Task: estimate the ωB97X-D3(BJ) result for the gas-phase oxygen transfer Pt(PF3)3 + N2O → PtO(PF3)3 + N2 (remark: a species has a lower, rearranged form; a species is a high-lying triplet, not what would really form).
Answer: r_Pt–O (new bond in product 1) 1.95 Å, Mayer bond order of the first product's new platinum–oxygen bond 0.98 and Hirshfeld partial charge on the Pt atom of the first product 0.12 e